Simulation summary

Crystal, Symmetry, System, Method, Remark, Result
Sn2BiTaO6, R3, -, TPSSh, -, theoretical maximum bandgap in the neighbourhood of the Fermi energy 2.721 eV; theoretical HOMO-LUMO gap 2.721 eV
VMoFe2(110) surface, P4/mmm, t_film = 3.9 Å, BLYP+SOC, doubtful: it includes the strain energy of another functional's geometry, γ_surf 1.89 J m-2
Ga2Al2PAs3, Pmm2, "neutral As vacancy (site 2 of 2), 32-atom cell", r2SCAN meta-GGA, -, average outward movement of the atoms coordinating the defect site -0.200 angstrom; largest displacement magnitude among host-lattice atoms 0.334 angstrom
SnSSe, P2/m, "atomically thin sheet, 2 ML", TASK, -, ionisation energy 6.58 eV
Ca2ScRh7P3, I-4m2, "neutral missing Ca atom, supercell of 26 atoms", r²SCAN+D3(BJ), -, DOS near E_F (about ±0.4 eV) 0.608 states/eV per atom
Hg10SSeTe8, P1, -, r2SCAN meta-GGA, -, lattice parameter a 4.577 angstrom; cell parameter along the b axis 7.936 angstrom; unit-cell edge length c 18.85 angstrom
CdZnSSe(010) surface, Pm, t_film = 6.0 Å, r2SCAN meta-GGA, -, electron affinity (EA) 3.67 eV
Co7PdNi2, P3m1, -, EAM (force field), -, B_0 178 GPa
Zr4AuIn3, P4/mmm, "neutral missing In atom (site 1 of 2), 32-atom simulation cell, with respect to the elemental phases", HSE06 hybrid DFT, doubtful: it includes the strain energy of another functional's geometry, ΔE_f 2.84 eV
LaPt3Al2(110) surface, Cmcm, t_film = 12.7 Å, GGA-PBEsol, -, γ_surf 1.65 J m-2
Zr3Sc3Sn2, Fmmm, -, PBEsol+SOC, -, DOS near E_F (about ±0.4 eV) 1.266 states/eV per atom
Ru2B3, P63/mmc, "Ge replacing Ru, 1 in every 16 substituted", BEEF-vdW, -, DOS near E_F (about ±0.4 eV) 0.268 states/eV per atom
LiCuIn2S4, I-4, "Zn substituting for Cu, 1 in 4", HSE06 hybrid DFT, -, theoretical maximum bandgap in the neighbourhood of the Fermi energy 1.736 eV; theoretical HOMO-LUMO gap 0.000 eV
Mn2Ag2AlS6, -, "(010) film, about 10 Å thick (on the ordered crystal's own axes), with Te for the outermost S", GGA-PBEsol, -, magnetic moment 0.39 μB per atom
ZnIn2Se4 (zinc indium selenide), -, atomically thin sheet, HSE06 hybrid DFT, doubtful, ionisation energy 6.85 eV
MgIrZn2, I4/mmm, -, MACE-MPA-0 (machine-learned potential), -, cell volume per atom 14.9 Å³/atom
Zn4SSe3, I-42m, "neutral Se vacancy (site 1 of 2), 32-atom cell, from the pure elements", r2SCAN meta-GGA, -, ΔE_f 3.87 eV
VRh(110) surface, P4/mmm, t_film = 9.5 Å, GGA-PBEsol, -, DOS near E_F (about ±0.2 eV) 1.136 states/eV per atom
Y2Pt3Cu, P63/mmc, "Ta replacing Y, 1 in every 12 substituted", AM05, -, DOS near E_F (about ±0.4 eV) 0.502 states/eV per atom
BaI4(100) surface, P-1, t_film = 11.5 Å, HSE12, -, ionisation energy 6.72 eV
Ga2Al2N3As, P1, "neutral antisite Al on the As sublattice (next to 1 Al and 3 Ga), supercell of 32 atoms", PBEsol+D3(BJ), -, DOS near E_F (about ±0.4 eV) 0.112 states/eV per atom
LaOAt, -, sheet, LAK, -, theoretical maximum bandgap in the neighbourhood of the Fermi energy 3.601 eV; theoretical HOMO-LUMO gap 3.601 eV
Mg3Zn4S7, Cm, "neutral F in an interstitial position, 42-atom simulation cell, with respect to the elemental phases", PET-MAD-S 1.6 (machine-learned potential), -, ΔE_f -3.04 eV
Ti5NbCN5, P3m1, "neutral antisite C on the N sublattice (site 1 of 5), supercell of 48 atoms", r2SCAN meta-GGA, -, average outward movement of the atoms coordinating the defect site -0.013 angstrom; largest displacement magnitude among host-lattice atoms 0.109 angstrom
Ta2AuAl, P4/mmm, -, r²SCAN+rVV10, doubtful: it includes the strain energy of another functional's geometry, ΔH_f -0.20 eV per atom
MoRu2Ni(100) surface, Imm2, t_film = 6.8 Å, r²SCAN+rVV10, -, DOS near E_F (about ±0.2 eV) 1.332 states/eV per atom
Ni2CuAl, I4/mmm, "Ge replacing Al, 1 in every 8 substituted", r2SCAN meta-GGA, -, lattice parameter a 3.724 angstrom; unit-cell edge length c 6.499 angstrom; average nearest-neighbor distance at the 12-coordinate dopant site 2.521 angstrom; atomic volume change ΔΩ/Ω_0 0.130 %
Cd3La4Ge, P4/mmm, -, HSE06 hybrid DFT, -, theoretical band gap E_g 0.00 eV
RhPd3As8, R-3, -, GGA-PBEsol, -, ΔH_f -0.39 eV per atom
V3MnIr4, Cmmm, "Cu replacing Ir (site 2 of 2), 1 in every 16 substituted", r2SCAN meta-GGA, doubtful, DOS near E_F (about ±0.4 eV) 0.728 states/eV per atom; spin polarization ratio near the Fermi energy -21.06 %; total spin moment per cell 1.452 Bohr magnetons; largest atomic spin magnetic moment 3.409 Bohr magnetons
SrGaN, P4/nmm, "(100) surface, 9.4 Å film", mBEEF, -, DOS near E_F (about ±0.2 eV) 0.254 states/eV per atom
Zr3Co3ZnHg2, Amm2, -, GGA-PBEsol, -, mixing energy relative to ZrCoZn and ZrCoHg in the P-62m structure -17.83 meV per atom; Poisson's ratio (Voigt–Reuss–Hill average) 0.356; longitudinal sound velocity v_l (polycrystalline) 4.458 km/s; transverse wave speed c_T in a polycrystalline solid 2.110 km/s; elastic Debye temperature θ_D 279.3 K